Simulation summary

Calculations on CGe7 (P3m1) with GFN1-xTB (tight binding) yield an average volume per atom of 21 Å^3/atom.
Calculations on Ba2O6SnZr (P4/mmm) with PBEsol yield a CBM effective mass of 0.31 m_e.
Calculations on AgBr2K (P4/mmm) with RPBE+D3 (remark: doubtful: it includes the strain energy of another functional's geometry) yield a heat of formation of -1.2 eV per atom.
With PBEsol, we obtain for alpha-tungsten a density of 19.42 g cm⁻³, an average distance from each atom to its closest neighbor of 2.734 Å, a unit-cell parameter a of 3.156 Å and a mean distance between the tungsten site and the 8 closest atoms of 2.734 Å. As measured, it has a density of 19.3 g/cm³ (bulk) and a = 3.159 Å (bcc).
Calculations on C3Ta2V (Immm) (biaxial ε∥ = +1.5%, (100) plane) with RPBE yield a mean density of states in a window of roughly ±0.2 eV centred on EF of 0.426 states/eV per atom.
Calculations on thortveitite-type In2Ge2O7 (C2/m) (at 6 GPa) with PBEsol (remark: doubtful) yield a reciprocal of the direction-averaged inverse hole effective mass of 1.763 m_e.
With MACE-MPA-0 (machine-learned potential), we obtain for Be2CdO4Zn (Pm) (uniaxial strain ε = -0.5% along [100]) an average volume per atom of 10 Å^3/atom.
With rVV10, we obtain for Se6TaTi2 (C2/m) an average volume per atom of 23 Å^3/atom.